Calculated properties

crystal; case; method; remark; Bader atomic charge Q of the attacked silicon centre [e]; Bader charge on the leaving O atom [e]; q_Bader(F of the molecule) [e]; atoms-in-molecules (AIM) net charge of the transferred hydrogen [e]
Si36F8O68 model of FSG (SiOF) containing 7 atom % F; reaction Si-O + HF → Si-F + H-O of one molecule with one Si-O bond, pre-reaction complex at a representative 1.62 Å Si–O bond, attacked Si coordinated by 4 O, leaving O by 2 Si at 150° to that bond; r2SCAN+rVV10; the glass is a bond-switching model; 3.28; -1.63; -0.80; 0.75